Simulation summary

Formula, Symmetry, System, Theory, Remark, Result
InGa2Al5N8, Pmm2, "neutral Al vacancy (site 3 of 4), 32-atom cell, from the pure elements", DFT-PBEsol, doubtful, formation energy 6.87 eV
cubic Fr2AgSbCl6, Fm-3m, "Cl_i^{0} center, 30-atom host supercell", DFT-HSE06, -, calculated maximum gap around the Fermi energy 1.072 eV; calculated HOMO-LUMO energy gap ΔEHL 1.072 eV; net μ_spin per cell 1 μ_B; highest spin magnetic moment among all atomic sites 0.576 μ_B
rhombohedral SrTl2O2, R-3m, "two-dimensional crystal, 1-layer slab", r²SCAN+D3(BJ), -, electron affinity (EA) 2.67 eV
orthorhombic BaAg2SiSe2Te2 (1 1 0), Fmm2, film 3.6 angstroms in thickness, DFT-HSE06, -, mean distance to the closest neighbouring atom 2.570 Å; vertical distance between the film's topmost and bottommost nuclei 2.864 Å; minimum distance between any two atoms 2.310 Å
orthorhombic W5MoAlNi, Pmm2, -, PET-OMat-S (machine-learned potential), -, bulk modulus B 240 GPa
tetragonal MgPt5P, P4/mmm, "Ag_Mg center, site fraction 1/4", DFT (LDA), -, "near-Fermi-level density of states (DOS, window half-width ≈ 0.4 eV) 0.517 states/eV per atom"
monoclinic ZrSc2Ir6Co3, C2/m, -, DFT-r2SCAN, "doubtful: the cells may be in different spin or electronic states, so their differences needn't come from the stated change", formation energy referenced to the P4/mmm phases of ZrIr2Co and ScIr2Co -10.83 meV atom⁻¹
orthorhombic Hf2WTiO8 (1 0 0), Cmm2, film 10.0 angstroms in thickness, DFT-PBEsol, -, electron work function 4.49 eV
YTa3N6, P21/m, "P substituting for N (site 6 of 6), 1 in 24", PET-OMat-S (machine-learned potential), -, ΔE_sub 3.36 eV
CaLa4Ag5, P4/mmm, -, PET-MAD-S 1.6 (machine-learned potential), -, lowest q = 0 optical phonon frequency ν_opt (minus sign if imaginary) 25.69 cm⁻¹
Bi2Sb2SeTe5, C2/m, "Pb substituting for Bi, 1 in 6", DFT (LDA), -, calculated HOMO-LUMO energy gap ΔEHL 0.000 eV
tetragonal CdSnWO6 (1 0 0), P4_2nm, film 4.8 angstroms in thickness, DFT-HSE06, -, VBM depth below vacuum 8.36 eV